1. NaYSnTe3 (sodium yttrium tin telluride) (space group No. 12): r2SCAN+rVV10 density 5.40 g/cm³, energy above competing phases 16 meV/atom, cohesive energy 3.87 eV/atom
2. YCr(BO3)2 (space group No. 148): r2SCAN+U formation energy -2.99 eV/atom
3. Fe5Ni3 intermetallic (space group No. 65): r2SCAN shear modulus 77 GPa, Young's modulus 202 GPa
4. PbZrO3 (lead zirconium oxide) (space group No. 160), (11-20) face: r2SCAN surface energy 1.21 J/m2
5. HgH2PO4 (space group No. 14): r2SCAN+rVV10 shear modulus 12 GPa, Young's modulus 32 GPa
6. InGeAsS (space group No. 160): r2SCAN density 4.63 g/cm³, energy above competing phases 42 meV/atom, cohesive energy 3.39 eV/atom
7. Be3Se2S (space group No. 119), temperature: 300: Boltzmann equation in PET-MAD, on a structure that the potential relaxed and DFT didn't mean lattice thermal conductivity at 300 K by the Boltzmann equation in a learned potential 70.06 W/(m K), lattice thermal conductivity in its best direction at 300 K by the Boltzmann equation in a learned potential 80.27 W/(m K), lattice thermal conductivity in its worst direction at 300 K by the Boltzmann equation in a learned potential 49.62 W/(m K), ratio of the best direction's lattice thermal conductivity to the worst's at 300 K by the Boltzmann equation in a learned potential 1.62, mean lattice thermal conductivity with one isotope of each element at 300 K by the Boltzmann equation in a learned potential 99.35 W/(m K), mean width of the phonons, as a share of their frequency, at 300 K by the Boltzmann equation in a learned potential 0.23 %
8. ScNbO4 (space group P21212): r2SCAN (remark: without LO-TO splitting) highest zone-center phonon 816 cm-1
9. Pb2Te7O16 (space group No. 5): PBE0 calculated least direct gap 4.85 eV, calculated band gap with spin-orbit coupling 4.66 eV, density 5.84 g/cm³, energy above competing phases 48 meV/atom
10. SrCu9Au4 (space group P-31m): r2SCAN shear modulus 21 GPa, Young's modulus 59 GPa
11. YTiSi (yttrium titanium silicide) (space group No. 129): r2SCAN+rVV10 volume 20.5 Å³/atom
12. ZnH2 (zinc hydride) (space group No. 64): rev-vdW-DF2 formation energy 0.29 eV/atom
13. Zr2Ag5B2 (zirconium silver boride) (space group No. 164): r2SCAN bulk modulus 110 GPa
14. TiV2W (space group Fm-3m): r2SCAN density 9.23 g/cm³, energy above competing phases 24 meV/atom, cohesive energy 5.52 eV/atom, states at Fermi level 0.93 per eV per atom
15. TiO2-II (space group Pbcn), carriers: both: PBEsol, with HSE06's band energies (remark: not converged) weighted hole mobility, the mobility times the density-of-states mass to the power 3/2 140 cm²/(V s), momentum relaxation time of holes 28 fs, size of the Seebeck coefficient with 10¹⁸ holes per cm³, by that model 530 μV/K, ambipolar mobility 14 cm²/(V s)
16. SrAuIn4 intermetallic (space group No. 63), (150) face: r2SCAN surface energy 0.62 J/m2
17. TiNiP (titanium nickel phosphide) (space group No. 62): r2SCAN resistivity at 300 K 84.7 μΩ cm
18. WO3 (tungsten oxide) (space group No. 173): HSE06 calculated least direct gap 3.35 eV [experiment: WO3 (P21/c): smallest direct gap = 3.5 eV (direct optical gap, photoelectrochemical)]
19. CsAlO2 (cesium aluminum oxide) (space group No. 10): r2SCAN0 formation energy -2.73 eV/atom
20. NaLiAg6Ni2Pd2O12 (space group No. 146), temperature: 600, bands: hse06, carriers: electrons, doping: 19: AMSET without the carriers' screening of phonons (r2SCAN's bands fitted to HSE06's, with spin-orbit coupling) Seebeck coefficient with 10¹⁹ electrons per cm³ at 600 K by AMSET -507 μV/K, peak power factor with electrons at 600 K by AMSET 41.8 μW/(cm K²), peak power factor with electrons at 600 K by AMSET along the best axis 57.4 μW/(cm K²), ratio of the best axis's peak power factor with electrons at 600 K by AMSET to the worst axis's at that doping 5.3, peak figure of merit with electrons at 600 K for an assumed lattice 1.40
21. Sb2O(SO4)2 (space group No. 5): PBEsol formation energy -1.38 eV/atom
22. NiPtO3 (nickel platinum oxide) (space group No. 161), temperature: 300: Boltzmann equation in r2SCAN+U (remark: without scattering by spins) mean lattice thermal conductivity in r2SCAN+U at 300 K 43.5 W/(m K), lattice thermal conductivity in its worst direction at 300 K by the Boltzmann equation in r2SCAN+U 41.21 W/(m K), ratio of the best direction's lattice thermal conductivity to the worst's at 300 K by the Boltzmann equation in r2SCAN+U 1.16
23. K6NaCaSc(CN2)6 (space group R3m): r2SCAN Debye mean of the sound speeds 2.74 km/s, highest sound speed in any direction 6.35 km/s, lowest sound speed in any direction 1.73 km/s, acoustic impedance of a polycrystal 12.5 MRayl, least lattice thermal conductivity at 300 K by Cahill's model 0.84 W/(m K)
24. NaLiCaPd2 (space group Pnma): r2SCAN volume 20.5 Å³/atom
25. MgAl2SiP4 (space group No. 82), temperature: 300: Boltzmann equation in r2SCAN+rVV10 mean lattice thermal conductivity in r2SCAN with dispersion forces at 300 K 43.1 W/(m K), lattice thermal conductivity in its worst direction at 300 K by the Boltzmann equation in r2SCAN 38.94 W/(m K), ratio of the best direction's lattice thermal conductivity to the worst's at 300 K by the Boltzmann equation in r2SCAN 1.16, mean width of the phonons, as a share of their frequency, at 300 K by the Boltzmann equation in r2SCAN 0.40 %, share of the lattice thermal conductivity that is tunnelling between modes at 300 K by the Boltzmann equation in r2SCAN 0.33 %
26. Zn8Se7S (space group No. 216): HSE06 volume 22.7 Å³/atom
27. As4S3 (space group R3m), temperature: 600, bands: hse06, carriers: holes, doping: 21: AMSET (r2SCAN's bands fitted to HSE06's, with spin-orbit coupling) share of polar phonons in the pure crystal's scattering of holes at 600 K 62 %, rate at which polar phonons scatter holes in the pure crystal at 600 K 92.1 per ps, Seebeck coefficient with 10²¹ holes per cm³ at 600 K by AMSET 124 μV/K
28. Ca2Ge3O8 (space group C2/m), temperature: 300: HSE06 lattice thermal conductivity in its best direction at 300 K by the Boltzmann equation in HSE06 9.97 W/(m K), mean lattice thermal conductivity with one isotope of each element at 300 K by the Boltzmann equation in HSE06 7.59 W/(m K), share of the heat-carrying phonons' scattering that is by four-phonon collisions at 300 K by the Boltzmann equation in HSE06 5.9 %, free path beyond which half of the heat is carried at 300 K by the Boltzmann equation in HSE06 41.4 nm, lattice thermal conductivity along a at 300 K by the Boltzmann equation in HSE06 7.29 W/(m K), lattice thermal conductivity along b at 300 K by the Boltzmann equation in HSE06 6.01 W/(m K)
29. MgGaSiAs3 (space group No. 17): r2SCAN+rVV10 bulk modulus 69 GPa
30. ScTiSbO6 (space group No. 149): TASK calculated excess of the least direct gap over the band gap in TASK 0.11 eV
31. Ni6PtO8 (nickel platinum oxide) (space group No. 225), (210) face: r2SCAN+U (remark: may be polar) surface energy 1.83 J/m2
32. HfTi2Nb4Mo intermetallic (space group No. 12), (100) face: r2SCAN surface energy 2.18 J/m2